Formula; Symmetry; Case; Functional; Result
ScTaO2 (scandium tantalum oxide); R3m; -; GGA-PBEsol; "basal-plane resistivity scaling figure of merit (ρ0λ) 16.98 10⁻¹⁶ Ω m²; ρλ along the c-axis 60.06 10⁻¹⁶ Ω m²"
AlYSn2 intermetallic; I4/mmm; lattice fixed to that of MgYSn2; GGA-PBEsol; "basal-plane resistivity scaling figure of merit (ρ0λ) 12.37 10⁻¹⁶ Ω m²; ρλ along the c-axis 17.70 10⁻¹⁶ Ω m²"
fcc Ir; Fm-3m; -0.8% biaxial strain in the (111) plane; GGA-PBEsol; "basal-plane resistivity scaling figure of merit (ρ0λ) 3.696 10⁻¹⁶ Ω m²; ρλ along the c-axis 3.604 10⁻¹⁶ Ω m²; energy difference ΔE with respect to the unstrained lattice 4.767 meV atom⁻¹; ⟨σ∥⟩ (tension positive) -7.010 GPa"
CaLa2YRu; P4/mmm; -; GGA-PBEsol; "basal-plane resistivity scaling figure of merit (ρ0λ) 18.23 10⁻¹⁶ Ω m²; ρλ along the c-axis 16.92 10⁻¹⁶ Ω m²; Poisson's ratio (Voigt–Reuss–Hill average) 0.310; longitudinal sound speed in the polycrystalline material 3.745 km/s; polycrystalline transverse sound velocity 1.966 km/s; Debye temperature (elastic) 203.5 K"
trigonal BaSi2; P-3m1; +1.5% biaxial strain in the (0001) plane, other dimensions held; r²SCAN; "basal-plane resistivity scaling figure of merit (ρ0λ) 26.95 10⁻¹⁶ Ω m²; ρλ along the c-axis 38.61 10⁻¹⁶ Ω m²; energy difference ΔE with respect to the unstrained lattice 5.162 meV atom⁻¹; ⟨σ∥⟩ (tension positive) 2.109 GPa"
Ca3Au2 intermetallic; P-3m1; -; GGA-PBEsol; "basal-plane resistivity scaling figure of merit (ρ0λ) 19.78 10⁻¹⁶ Ω m²; ρλ along the c-axis 14.65 10⁻¹⁶ Ω m²; Poisson's ratio (Voigt–Reuss–Hill average) 0.333; longitudinal sound speed in the polycrystalline material 3.151 km/s; polycrystalline transverse sound velocity 1.577 km/s; Debye temperature (elastic) 175.4 K"
ZrZn2Ga; P4/mmm; -; r²SCAN; "basal-plane resistivity scaling figure of merit (ρ0λ) 14.34 10⁻¹⁶ Ω m²; ρλ along the c-axis 19.07 10⁻¹⁶ Ω m²"
LaRhSi2 (lanthanum rhodium silicide); R-3m; -; r²SCAN; "basal-plane resistivity scaling figure of merit (ρ0λ) 16.16 10⁻¹⁶ Ω m²; ρλ along the c-axis 30.19 10⁻¹⁶ Ω m²"
RuRh2Pt; I4/mmm; -; r²SCAN; "basal-plane resistivity scaling figure of merit (ρ0λ) 4.236 10⁻¹⁶ Ω m²; ρλ along the c-axis 6.118 10⁻¹⁶ Ω m²"
molybdenum; R-3m; -; r²SCAN; "basal-plane resistivity scaling figure of merit (ρ0λ) 4.625 10⁻¹⁶ Ω m²; ρλ along the c-axis 6.045 10⁻¹⁶ Ω m²"
CaCuGaAl2 intermetallic; I4mm; -; GGA-PBEsol; "basal-plane resistivity scaling figure of merit (ρ0λ) 12.69 10⁻¹⁶ Ω m²; ρλ along the c-axis 11.75 10⁻¹⁶ Ω m²; Poisson's ratio (Voigt–Reuss–Hill average) 0.257; longitudinal sound speed in the polycrystalline material 5.707 km/s; polycrystalline transverse sound velocity 3.263 km/s; Debye temperature (elastic) 410.5 K"
SrAg2GaSi (strontium silver gallium silicide); I4mm; -; GGA-PBEsol; "basal-plane resistivity scaling figure of merit (ρ0λ) 16.40 10⁻¹⁶ Ω m²; ρλ along the c-axis 10.26 10⁻¹⁶ Ω m²; Poisson's ratio (Voigt–Reuss–Hill average) 0.302; longitudinal sound speed in the polycrystalline material 4.270 km/s; polycrystalline transverse sound velocity 2.276 km/s; Debye temperature (elastic) 277.3 K"